r²SCAN predicts that an O atom (bonded to 1 In and 2 Ga; 3.59 Å from the defect) at an O vacancy holding two H (charge 0; as two H on metals; the missing O was bonded to 1 In, 1 Ga and 1 Zn; nearest metals Zn at 1.5 Å, Ga at 2.0 Å, In at 2.2 Å, Ga at 2.8 Å and Zn at 3.7 Å) in amorphous In-Ga-Zn-O (In:Ga:Zn = 2:1:1) (remark: not checked against measurements; a learned potential made the glass; with the core hole its sign may differ) has an initial-state O 1s binding-energy shift (relative to its element's mean in the defect-free film) of 0.07 eV and an initial-state O 1s binding-energy shift (relative to the same atom without the defect) of -0.17 eV.
r²SCAN gives an O atom (neighbours In at 2.03 Å (which has 5 O), In at 2.04 Å (4 O), In at 2.15 Å (6 O); 2.81 Å from the defect) at an O vacancy holding one H (charge -1; as H on metal; the missing O was bonded to 3 In and 1 Ga; nearest metals Ga at 1.7 Å, In at 2.4 Å, In at 2.6 Å, In at 2.9 Å and In at 3.4 Å) in amorphous In-Ga-Zn-O (In:Ga:Zn = 3:1:1) (remark: not checked against measurements; a learned potential made the glass; it may ionize in a larger cell; metals trap two of the electrons, and in HSE06 such forms are almost never as stable as charge +1; includes a lasting rearrangement of the glass; without the cell's charged background, about 0.2 eV higher per unit of positive charge; with the core hole its sign may differ) an initial-state O 1s binding-energy shift (relative to its element's mean in the defect-free film) of -0.87 eV and an initial-state O 1s binding-energy shift (relative to the same atom without the defect) of -0.79 eV.
r²SCAN predicts that an O atom (neighbours Zn at 1.94 Å (which has 4 O), Zn at 1.96 Å (4 O), In at 2.00 Å (4 O); 3.72 Å from the defect) at an O vacancy (charge 0; the missing O was bonded to 1 In, 1 Ga and 1 Zn; nearest metals Zn at 1.7 Å, In at 1.7 Å, Ga at 2.8 Å, In at 3.1 Å and Ga at 3.3 Å) in low-density amorphous structure of InGaZnO4 at 5.24 grams per cubic centimetre (remark: not checked against measurements; a learned potential made the glass; with the core hole its sign may differ) has an initial-state O 1s binding-energy shift (relative to its element's mean in the defect-free film) of -0.55 eV and an initial-state O 1s binding-energy shift (relative to the same atom without the defect) of -0.78 eV.
r²SCAN gives an O atom (bonded to 1 In and 3 Zn; 3.71 Å from the defect) at an O vacancy (charge +2; the missing O was bonded to 1 In, 1 Ga and 2 Zn; nearest metals Zn at 1.8 Å, In at 2.3 Å, Zn at 2.5 Å, Zn at 3.0 Å and Ga at 3.1 Å) in amorphous In-Ga-Zn-O (In:Ga:Zn = 1:1:2) (remark: not checked against measurements; a learned potential made the glass; includes a lasting rearrangement of the glass; without the cell's charged background, about 0.2 eV higher per unit of positive charge; with the core hole its sign may differ) an initial-state O 1s binding-energy shift (relative to its element's mean in the defect-free film) of -0.62 eV and an initial-state O 1s binding-energy shift (relative to the same atom without the defect) of -0.33 eV.
r²SCAN gives an O atom (bonded to 3 Ga; 2.72 Å from the defect) at an O vacancy holding two H (charge 0; as two H on metals; the missing O was bonded to 2 Ga and 1 Zn; nearest metals Ga at 1.7 Å, Zn at 2.0 Å, Ga at 2.0 Å, Ga at 3.1 Å and In at 3.4 Å) in amorphous In-Ga-Zn-O (In:Ga:Zn = 1:3:2) (remark: not checked against measurements; a learned potential made the glass; with the core hole its sign may differ) an initial-state O 1s binding-energy shift (relative to its element's mean in the defect-free film) of 0.17 eV and an initial-state O 1s binding-energy shift (relative to the same atom without the defect) of -0.19 eV.
r²SCAN gives an O atom (bonded to 2 In and 1 Ga; to 3 In and 1 Ga without the defect; 3.36 Å from the defect) at an O vacancy (charge +2; the missing O was bonded to 2 In and 2 Zn; nearest metals In at 2.2 Å, Zn at 2.2 Å, Zn at 2.2 Å, In at 2.3 Å and Zn at 3.6 Å) in amorphous In-Ga-Zn-O (In:Ga:Zn = 5:1:6) (remark: not checked against measurements; a learned potential made the glass; includes a lasting rearrangement of the glass; without the cell's charged background, about 0.2 eV higher per unit of positive charge; with the core hole its sign may differ) an initial-state O 1s binding-energy shift (relative to its element's mean in the defect-free film) of 0.07 eV and an initial-state O 1s binding-energy shift (relative to the same atom without the defect) of -0.37 eV.
r²SCAN predicts that an O atom (bonded to 4 In; 3.38 Å from the defect) at interstitial H (charge +1; as a hydroxyl; nearest metals In at 2.5 Å, In at 2.6 Å, In at 2.7 Å, In at 2.9 Å and In at 3.1 Å) in amorphous In-Ga-Zn oxide (In:Ga:Zn = 10:1:1) (remark: not checked against measurements; a learned potential made the glass; includes a lasting rearrangement of the glass; without the cell's charged background, about 0.2 eV higher per unit of positive charge; with the core hole its sign may differ) has an initial-state O 1s binding-energy shift (relative to its element's mean in the defect-free film) of 0.13 eV and an initial-state O 1s binding-energy shift (relative to the same atom without the defect) of 0.65 eV.
r²SCAN predicts that an O atom (bonded to 1 Ga and 2 Zn; 3.55 Å from the defect) at an O vacancy holding one H (charge +1; as H on metal; the missing O was bonded to 2 Ga and 2 Zn; nearest metals Ga at 1.7 Å, Zn at 2.5 Å, Zn at 2.7 Å, Zn at 3.4 Å and Ga at 3.6 Å) in amorphous Ga-Zn-O with Ga:Zn = 1:2 (remark: not checked against measurements; a learned potential made the glass; includes a lasting rearrangement of the glass; without the cell's charged background, about 0.2 eV higher per unit of positive charge; with the core hole its sign may differ) has an initial-state O 1s binding-energy shift (relative to its element's mean in the defect-free film) of -0.08 eV and an initial-state O 1s binding-energy shift (relative to the same atom without the defect) of 0.01 eV.
r²SCAN gives an O atom (bonded to 2 In and 1 Ga; 3.39 Å from the defect) at an O vacancy holding two H (charge +2; as one H on metal and a hydroxyl; the missing O was bonded to 2 In and 1 Ga; nearest metals Ga at 1.9 Å, In at 2.3 Å, In at 2.3 Å, Ga at 3.6 Å and In at 3.7 Å) in amorphous In-Ga-O with In:Ga = 1:1 (remark: not checked against measurements; a learned potential made the glass; without the cell's charged background, about 0.2 eV higher per unit of positive charge; with the core hole its sign may differ) an initial-state O 1s binding-energy shift (relative to its element's mean in the defect-free film) of -0.35 eV and an initial-state O 1s binding-energy shift (relative to the same atom without the defect) of 0.28 eV.
r²SCAN gives an O atom (bonded to 3 In and 1 Zn; 3.16 Å from the defect) at an O vacancy holding one H (charge +1; as H on metal; the missing O was bonded to 3 In and 1 Ga; nearest metals In at 2.2 Å, In at 2.2 Å, In at 2.3 Å, Ga at 2.4 Å and In at 3.1 Å) in amorphous In-Ga-Zn-O (In:Ga:Zn = 4:1:1) (remark: not checked against measurements; a learned potential made the glass; without the cell's charged background, about 0.2 eV higher per unit of positive charge; with the core hole its sign may differ) an initial-state O 1s binding-energy shift (relative to its element's mean in the defect-free film) of -0.13 eV and an initial-state O 1s binding-energy shift (relative to the same atom without the defect) of 0.15 eV.
r²SCAN gives an O atom (bonded to 4 In; to 3 In without the defect; 3.51 Å from the defect) at interstitial H (charge -1; as a hydroxyl; nearest metals In at 2.7 Å, In at 2.9 Å, In at 2.9 Å, In at 3.0 Å and In at 3.2 Å) in amorphous In2O3 (remark: not checked against measurements; a learned potential made the glass; the structure isn't a minimum in HSE06; it may ionize in a larger cell; metals trap two of the electrons, and in HSE06 such forms are almost never as stable as charge +1; includes a lasting rearrangement of the glass; without the cell's charged background, about 0.2 eV higher per unit of positive charge; with the core hole its sign may differ) an initial-state O 1s binding-energy shift (relative to its element's mean in the defect-free film) of 0.11 eV and an initial-state O 1s binding-energy shift (relative to the same atom without the defect) of 0.11 eV.
r²SCAN predicts that an O atom (bonded to 1 In, 1 Ga and 1 Zn; 3.68 Å from the defect) at interstitial H (charge +1; as a hydroxyl; nearest metals In at 2.6 Å, In at 2.8 Å, In at 2.9 Å, In at 3.0 Å and Ga at 3.1 Å) in amorphous In-Ga-Zn-O (In:Ga:Zn = 2:2:1) (remark: not checked against measurements; a learned potential made the glass; without the cell's charged background, about 0.2 eV higher per unit of positive charge; with the core hole its sign may differ) has an initial-state O 1s binding-energy shift (relative to its element's mean in the defect-free film) of 0.60 eV and an initial-state O 1s binding-energy shift (relative to the same atom without the defect) of 0.43 eV.
r²SCAN predicts that an O atom (bonded to 2 Ga and 1 Zn; 3.81 Å from the defect) at interstitial H (charge -1; as a hydroxyl; nearest metals Ga at 2.6 Å, Zn at 2.7 Å, Ga at 3.1 Å, Ga at 3.2 Å and Ga at 3.3 Å) in amorphous Ga-Zn-O with Ga:Zn = 5:1 (remark: not checked against measurements; a learned potential made the glass; metals trap two of the electrons, and in HSE06 such forms are almost never as stable as charge +1; includes a lasting rearrangement of the glass; without the cell's charged background, about 0.2 eV higher per unit of positive charge; with the core hole its sign may differ) has an initial-state O 1s binding-energy shift (relative to its element's mean in the defect-free film) of -0.21 eV and an initial-state O 1s binding-energy shift (relative to the same atom without the defect) of -0.10 eV.
r²SCAN gives an O atom (bonded to 1 In, 1 Ga and 1 Zn; 2.64 Å from the defect) at interstitial H (charge -1; as H on metal; nearest metals Ga at 1.7 Å, In at 2.1 Å, In at 2.4 Å, Zn at 2.8 Å and In at 3.0 Å) in amorphous In-Ga-Zn-O (In:Ga:Zn = 1:2:1) (remark: not checked against measurements; a learned potential made the glass; usually not the lowest form at this charge; includes a lasting rearrangement of the glass; without the cell's charged background, about 0.2 eV higher per unit of positive charge; with the core hole its sign may differ) an initial-state O 1s binding-energy shift (relative to its element's mean in the defect-free film) of -0.38 eV and an initial-state O 1s binding-energy shift (relative to the same atom without the defect) of -0.16 eV.
r²SCAN predicts that an O atom (bonded to 2 In and 1 Ga; 2.09 Å from the defect) at an O vacancy holding one H (charge -1; as H on metal; the missing O was bonded to 3 In and 1 Ga; nearest metals Ga at 1.6 Å, In at 1.7 Å, In at 2.3 Å, In at 2.5 Å and Ga at 3.7 Å) in amorphous In-Ga-Zn oxide (In:Ga:Zn = 3:2:1) (remark: not checked against measurements; a learned potential made the glass; it may ionize in a larger cell; metals trap two of the electrons, and in HSE06 such forms are almost never as stable as charge +1; without the cell's charged background, about 0.2 eV higher per unit of positive charge; with the core hole its sign may differ) has an initial-state O 1s binding-energy shift (relative to its element's mean in the defect-free film) of 0.00 eV and an initial-state O 1s binding-energy shift (relative to the same atom without the defect) of -0.13 eV.
r²SCAN predicts that an O atom (bonded to 3 Ga; 3.71 Å from the defect) at an O vacancy (charge +2; the missing O was bonded to 3 Ga; nearest metals Ga at 2.4 Å, Ga at 2.5 Å, Ga at 2.6 Å, Ga at 3.5 Å and Ga at 3.5 Å) in a-Ga2O3 (remark: not checked against measurements; a learned potential made the glass; includes a lasting rearrangement of the glass; without the cell's charged background, about 0.2 eV higher per unit of positive charge; with the core hole its sign may differ) has an initial-state O 1s binding-energy shift (relative to its element's mean in the defect-free film) of 0.09 eV and an initial-state O 1s binding-energy shift (relative to the same atom without the defect) of -0.10 eV.